| formula | symmetry | system | functional | remark | result |
|---|---|---|---|---|---|
| LiPt | P-6m2 | - | RPBE | not checked against measurements | electron-phonon coupling constant λ 0.207; transport electron-phonon coupling constant λ_tr (along a) 0.204; transport electron-phonon coupling constant λ_tr (along c) 0.118; logarithmic average phonon energy ω_log 14.3 meV |
| defect complex of an indium vacancy and an added hydrogen atom near the a-HfO$_{2}$/a-In$_{2}$O$_{3}$ heterointerface | - | 3.0 Å into the a-In$_{2}$O$_{3}$ from interface 1 | HISS | one site in one model; includes a wider rearrangement of the stack; a broken-symmetry spin state; its depth differs with its charge; the same calculation in HSE06 missed its lab check | transition level above valence band of amorphous In2O3 (+3/0) 1.47 eV |
| LaGeI | #164 | relaxed using the r2SCAN functional | HSE | without dispersion, so weakly bound layers or chains may lie too far apart | ballistic conductance per area (across the (0001) plane) 0.0244 ×10¹⁵ S/m²; ballistic conductance per area (across the (10-10) plane) 0.261 ×10¹⁵ S/m²; ballistic conductance per area (across the (11-20) plane) 0.271 ×10¹⁵ S/m²; ballistic conductance per area (across the (10-11) plane) 0.249 ×10¹⁵ S/m² |
| bare Cu(111) | - | ordered monolayer of the thiol C12H23F3S (R-SH → RS* + ½ H2, R = 12,12,12-trifluorododecyl), 4.55 molecules per nm², 1 per cell | rev-vdW-DF2 | without the metal adatoms that real thiolates bind | number of gauche bonds in the tails 0 per cell; mean number of bonds to the surface 3 per molecule; mean bond length from the molecule's S to the surface's Cu 2.41 Å |
| vacancy-compensated antipolar Pbca-Hf$_{0.5}$Zr$_{0.5}$O$_{2}$ (3.12 cation% Al, 3.12 cation% Y, 1.56% of O sites vacant) | - | zero stress, one Hf$_{15}$Zr$_{15}$AlYO$_{63}$ special quasirandom structure (SQS) | r2SCAN+rVV10 | - | volume per cation site 33.29 Å³ |
| AlHf$_{2}$ | #140 | relaxed using the r2SCAN functional | LAK | - | product ρλ of resistivity and mean free path (constant mean free path, along a) 19.5 ×10⁻¹⁶ Ω m²; product ρλ of resistivity and mean free path (constant mean free path, along c) 8.64 ×10⁻¹⁶ Ω m²; product ρλ of resistivity and mean free path (constant mean free path, from the conductivity's mean over directions) 13.8 ×10⁻¹⁶ Ω m² |
| amorphous InGaZnO$_{4}$ quenched at 270 K/ps | - | Zn atom (bonded to 4 O; 3.75 Å from the defect) at interstitial H (charge +1; as a hydroxyl; nearest metals Zn at 2.5 Å, Zn at 2.5 Å, In at 2.7 Å, Ga at 3.0 Å and Ga at 3.0 Å) | r²SCAN | not checked against measurements; a learned potential made the glass; without the cell's charged background, about 0.2 eV higher per unit of positive charge; with the core hole its sign may differ | initial-state Zn 1s binding-energy shift (relative to its element's mean in the defect-free film) -0.59 eV; initial-state Zn 1s binding-energy shift (relative to the same atom without the defect) 0.17 eV |
| α-quartz GeO$_{2}$ | #152 | N atom occupying an O lattice site (NO), charge 0, spin 1/2, about C1 symmetry, nucleus: N with 2 Ge at 1.82 to 1.83 Å, part of the defect and with the most spin | HSE | - | isotropic ¹⁴N hyperfine coupling a 26.0 MHz; axial ¹⁴N hyperfine coupling b (A∥ = a + 2b) 41.6 MHz; net spin on the atom (in its Voronoi cell) 0.924 electrons; net s spin on the atom (in its PAW sphere) 0.021 electrons; net p spin on the atom (in its PAW sphere) 0.575 electrons |